Computed values

r2SCAN+rVV10 run on LiSnSbSe3 [P21/c, No. 14] finished: net magnetization = 0.0 Bohr magnetons per atom
r2SCAN+U run on YCr8Ti7F48 (yttrium chromium titanium fluoride) [P-1, No. 2] finished: volumetric mass density = 3.47 g/cc, energy relative to competing phases = 12 meV per atom
r2SCAN run on K2MoO4 (potassium molybdenum oxide) [C2/m, No. 12] finished: modulus of elasticity in shear = 11 GPa, elastic modulus = 29 GPa
a fit to the RPA's screening (on r2SCAN's bands) run on B3 BeTe finished: range-separation parameter μ = 1.21 Å⁻¹
r2SCAN run on K4TeO5 [P42/mnm], (210) surface finished: specific surface energy = 0.4 J/m2
r2SCAN run on Ca3PbTi4O12 [Pm], neutral Ti vacancy, Ti-rich finished: formation energy = 12.1 eV
r2SCAN run on Tb2Hf2O7 pyrochlore finished: volume per atom = 13 Å³ per atom
PBEsol run on Ti2GeSi [P21/m, No. 11] finished: net magnetization = 0.0 Bohr magnetons per atom
r2SCAN run on Cd2ZnSe3 [Imm2] finished: net magnetization = 0.0 Bohr magnetons per atom
r2SCAN run on intermetallic OsPt8Ga7Sn8 [F-43m, No. 216] finished: volume per atom = 20 Å³ per atom
HSE06 run on Au5GeO4 [P21/c] finished: ΔEf = -0.2 eV/atom
r2SCAN run on Os2Ge [Pnma] finished: compression modulus = 300 GPa
HSE06+D3 run on Bi4O7 (bismuth oxide) [P-1, No. 2] finished: ΔEf = -1.1 eV/atom
r2SCAN+U run on Li3Cr2(PO4)2F2 [P-1, No. 2] finished: net magnetization = 0.4 Bohr magnetons per atom
r2SCAN+rVV10 run on (N3S4)(NO3) [P21/c, No. 14], (10-1) face finished: specific surface energy = 0.2 J/m2
r2SCAN+rVV10 run on Cu2HgSnS4 (copper mercury tin sulfide) [I-4, No. 82] finished: compression modulus = 75 GPa
RPBE run on intermetallic FeCu3Al4 (104) surface [P4/mmm, No. 123] finished: RPBE adsorption energy of O = -0.70 eV, energy of adsorption of OH (GGA-RPBE) = -0.41 eV, relative adsorption energy Ead(O) − Ead(OH) at the RPBE level = -0.29 eV
r2SCAN+rVV10 run on Zr3GeO [Cmcm] finished: volume per atom = 17 Å³ per atom
r2SCAN run on Ca2Eu2In2N (calcium europium indium nitride) [I41/amd, No. 141], neutral N vacancy defect finished: ΔM_tot per vacancy = 1.29 Bohr magnetons
HSEsol run on Ga2SiTe [I-42d, No. 122] finished: volume per atom = 25 Å³ per atom
r2SCAN, against HSE06's band edges run on ZnIn2SnO6 (zinc indium tin oxide) [R3, No. 146], Mg on the Sn site finished: acceptor ionisation energy (EA − EV) = 1.50 eV, min(ET − EV, EC − ET) for the deepest defect level = 1.47 eV
HSE06 run on VFeH [Pmma] finished: theoretical electronic band gap = 0.0 eV
r2SCAN+U run on Co7O2(AsO6)(AsO4) [Imma] finished: compression modulus = 163 GPa
r2SCAN run on intermetallic MgNiAl4 (001) surface [Pmma, No. 51], no spin finished: work function Φ = 3.9 eV